Computed values

Formula; System; Method; Remark; Rice-Wang ΔW_sep per solute, most favorable free-surface site on either side of the fracture (< 0 embrittling) [eV]
B at the bcc Mo Σ13 (431)[-111] symmetric tilt boundary; one solute atom per 1.01 nm²; GGA-PBEsol; only its sign in r2SCAN was checked against measurements; 0.37